Simulation summary

Q: What does r2SCAN give for the (211) facet of body-centered cubic Ag3O4P?
A: The specific surface energy is 0.6 J m-2.

Task: estimate the r2SCAN result for the (102) facet of Al2AuCuTe4 [I-42m].
Answer: specific surface energy 0.3 J m-2

Task: estimate the r2SCAN result for the (110) facet of AlGaGeN4Zn [Pc].
Answer: specific surface energy 1.9 J m-2

Q: What does r²SCAN+rVV10 give for the (010) facet of O8PbSn3 [P2]?
A: The specific surface energy is 1.6 J m-2.

Q: What does r²SCAN+rVV10 give for the (01-15) facet of Li3Lu3Pb2Te8 [R-3m] (remark: perhaps lowered by a distortion)?
A: The specific surface energy is 0.4 J m-2.

Q: What does PBEsol give for the (102) facet of BaGe2Pd2 [I4/mmm]?
A: The specific surface energy is 0.8 J m-2.

Q: What does r2SCAN give for the (01-2) facet of Ba4Ge2LiN5O [P-1]?
A: The specific surface energy is 0.5 J m-2.

Task: estimate the r²SCAN+rVV10 result for the (001) surface of KNaMg2H2F4 [Immm].
Answer: specific surface energy 0.6 J m-2

Q: What does r²SCAN+rVV10 give for the (100) facet of H14N4O14Zn5 [C2/m]?
A: The specific surface energy is 0.4 J m-2.

Task: estimate the r²SCAN+rVV10 result for the (10-12) facet of F3N [P-3].
Answer: specific surface energy 0.1 J m-2

Q: What does r²SCAN+rVV10 give for the (10-10) facet of NaPt2S3 [P6_3mc]?
A: The specific surface energy is 1.1 J m-2.

Q: What does r2SCAN give for the (110) facet of BiO2SeY [Cmcm]?
A: The specific surface energy is 0.7 J m-2.

Q: What does r2SCAN give for the (101) surface of AgMg2GaS4 [I-42m]?
A: The specific surface energy is 0.7 J m-2.

Task: estimate the r2SCAN result for the (21-31) facet of BeOsPt7Si3 [R3m].
Answer: specific surface energy 2.0 J m-2

Q: What does r2SCAN give for the (001) surface of MgF2 [Pbcn]?
A: The specific surface energy is 0.9 J m-2.

Q: What does r²SCAN+rVV10 give for the (0001) facet of AsCsK [R-3m]?
A: The specific surface energy is 0.2 J m-2.

Task: estimate the PBEsol result for the (11-21) facet of B2Be3Co3Si [P-62m] (without spin polarization).
Answer: specific surface energy 1.8 J m-2

Q: What does r2SCAN give for the (01-11) facet of O9Pa2Th2 [P-3m1]?
A: The specific surface energy is 0.9 J m-2.

Q: What does r2SCAN give for the (150) facet of Se2SiY3 [Immm]?
A: The specific surface energy is 0.8 J m-2.

Task: estimate the r2SCAN result for the (110) surface of Pr2BC2 [I4/mmm].
Answer: specific surface energy 1.0 J m-2

Task: estimate the r²SCAN+rVV10 result for the (10-1) facet of As2Sr [P2_1/c].
Answer: specific surface energy 0.7 J m-2

Q: What does PBEsol give for the (110) facet of ordered LaGa1.5Al0.5N3 [P1]?
A: The specific surface energy is 1.2 J m-2.

Q: What does r2SCAN give for the (02-21) surface of Cu3WSbTe3 [R3m] (remark: may be polar)?
A: The specific surface energy is 0.6 J m-2.

Task: estimate the r2SCAN result for the (01-14) facet of Cu5PdZn6 [P-3m1].
Answer: specific surface energy 1.3 J m-2